{"compound": "Ca₃AsCl₃", "space_group": "Pm-3m", "method": "PET-OMat-S+D3(BJ) (machine-learned potential)", "formation energy from the elements [eV atom⁻¹]": -2.21}
{"compound": "WSSe", "system": "free-standing 2D crystal, +1.5% biaxial strain in its plane", "method": "PBE", "remark": "doubtful: it includes the strain energy of another functional's geometry", "energy difference ΔE with respect to the unstrained lattice [meV atom⁻¹]": -6.025}
{"compound": "Sr₂Cs₅As₃", "space_group": "I4/mmm", "method": "r2SCANh", "theoretical band gap Eg [eV]": 0.81}
{"compound": "NbIr3", "space_group": "Pm-3m", "method": "LDA", "density of electronic states g(E) within roughly 0.2 eV on either side of the Fermi level [states/eV per atom]": 0.394, "average band velocity magnitude at EF [10⁵ m/s]": 6.150}
{"compound": "Zn₅S₃Se₂", "space_group": "R3m", "system": "+1% uniaxial strain along [1-100]", "method": "PBEsol", "theoretical minimum direct band gap [eV]": 1.121}
{"compound": "In₂NSb", "space_group": "R-3m", "method": "PBE", "cell volume per atom [Å³/atom]": 20.8}
{"compound": "Ta3Nb5N8", "space_group": "Pm", "system": "at 8 GPa", "method": "PBEsol", "density of electronic states g(E) within roughly 0.4 eV on either side of the Fermi level [states/eV per atom]": 0.194}
{"compound": "Sn₂InAg₅", "space_group": "Pmm2", "system": "at 1 GPa", "method": "PBE", "density of electronic states g(E) within roughly 0.2 eV on either side of the Fermi level [states/eV per atom]": 0.286}
{"compound": "C (carbon)", "space_group": "R-3m", "system": "-3% biaxial strain in the (0001) plane, other dimensions held", "lab value": "unstrained C (diamond, Fd-3m): highest zone-centre phonon 1332.3 cm⁻¹ (triply degenerate, only first-order mode, Raman)", "method": "rev-vdW-DF2", "remark": "without LO-TO splitting", "highest phonon wavenumber at q = 0 (without LO–TO splitting) [cm⁻¹]": 1745}
{"compound": "orthorhombic copper germanium selenide", "system": "+1% biaxial strain in the (001) plane", "lab value": "Cu2GeSe3 (Imm2): a = 5.589, c = 5.485 Å (298 K, on the paper's own axes); unstrained Cu2GeSe3 (Imm2): density 5.57 g/cm³", "method": "r2SCAN", "a [Å]": 4.026, "unit cell dimension b [Å]": 11.85, "c-axis length [Å]": 5.470, "mass density [g/cm³]": 5.559, "mean nearest-neighbour distance [Å]": 2.393, "shortest bond length from Se to its first coordination sphere [Å]": 2.382}
{"compound": "TiBi₂MgO₆", "space_group": "R-3", "system": "+0.5% biaxial strain in the (0001) plane", "method": "HSE06", "theoretical band gap Eg [eV]": 3.69}
{"compound": "In₂Li₂SSe₃", "space_group": "C2", "method": "LDA", "hole effective mass (harmonic mean over directions) [mₑ]": 0.417}
{"compound": "Mo₂W₂S₃Se₅", "space_group": "P3m1", "system": "-3% biaxial strain in the (0001) plane", "method": "GFN1-xTB (tight binding)", "cell volume per atom [Å³/atom]": 17.6}
{"compound": "SnCoH₃", "space_group": "Cmcm", "method": "LDA", "cell volume per atom [Å³/atom]": 9.6}
{"compound": "Cd₃PbTe₄", "space_group": "R3m", "method": "PBE", "cell volume per atom [Å³/atom]": 39.1}
{"compound": "SrZrO₃ (SZO)", "space_group": "Imma", "system": "-2.4% biaxial strain in the (001) plane", "method": "r2SCAN", "theoretical band gap Eg [eV]": 4.07}
{"compound": "SnO₂ (stannic oxide)", "space_group": "P3₂21", "lab value": "SnO2 (P42/mnm): band gap 3.7 eV (n-type)", "method": "GW (G0W0@PBE)", "theoretical minimum direct band gap [eV]": 3.215}
{"compound": "Al2B4N5P", "space_group": "Cm", "system": "at 1 GPa", "method": "LDA", "cell volume per atom [Å³/atom]": 11.3}
{"compound": "In4PAsSb2", "space_group": "R3m", "system": "-1% biaxial strain in the (0001) plane", "method": "PBE", "energy difference ΔE with respect to the unstrained lattice [meV atom⁻¹]": 1.859, "avg. in-plane stress (+ = tension) [GPa]": -0.934}
{"compound": "SnWS₃Se", "space_group": "P3m1", "system": "+1% biaxial strain in the (0001) plane", "method": "vdW-DF-cx", "theoretical band gap Eg [eV]": 0.00}
{"compound": "spinel ZnCr2S4", "space_group": "Fd-3m", "system": "spins alternating (001) planes", "method": "PBE", "highest spin moment of any atom [μB]": 2.768, "energy relative to the FM-initialized state [meV per Cr atom]": 12.13}
{"compound": "NiCoFeMn", "space_group": "Pmm2", "system": "+0.8% biaxial strain in the (001) plane", "method": "PET-OMat-S (machine-learned potential)", "cell volume per atom [Å³/atom]": 10.9}
{"compound": "SnCdO₂", "space_group": "Imma", "method": "PBE+D3(BJ)", "mass density [g/cm³]": 6.409, "mean nearest-neighbour distance [Å]": 2.216, "a [Å]": 5.556, "unit cell dimension b [Å]": 5.852, "c-axis length [Å]": 8.387, "avg. NN distance at the Cd site (4 neighbors) [Å]": 2.264}
{"compound": "NaLa2FeO6", "space_group": "R-3", "system": "+2% biaxial strain in the (11-20) plane", "method": "PBEsol", "remark": "doubtful", "theoretical band gap Eg [eV]": 0.58}